According to PBEsol on HSE06 geometries, interstitial H next to interstitial O in diamond cubic Si (Fd-3m) (charge 0, spin 1/2, about Cs symmetry, nucleus: Si with 4 Si at 2.35 to 2.36 Å, 3.51 Å from the atom with the most spin, mean of 2 alike) (remark: this charge is never the stable one; probably depends on the cell's size) has an atomic spin population (Voronoi partitioning) of 0.019 electrons.
According to r2SCAN on HSE06 geometries, the point defect Ni_{Si} in 4H-SiC (4H polytype, charge -1, spin 3/2, on the hexagonal site of Si, about C3v symmetry, nucleus: C with 4 Si at 1.87 to 1.90 Å, 4.76 Å from the atom with the most spin, mean of 6 alike) has an atomic spin population (Voronoi partitioning) of 0.023 electrons.